First-principles data

TaRu3Al2 (space group P4/mmm) | HSE06 | formation energy -0.90 eV/atom
CaSnTe2 (space group P4/mmm) | SCAN | formation energy -1.03 eV/atom
Ba2Se3S (space group P1) | SCAN (remark: doubtful: it includes the strain energy of another functional's geometry) | formation energy -1.61 eV/atom
CaC2N2Se2 (space group C2/c) | HSE06 | formation energy -0.29 eV/atom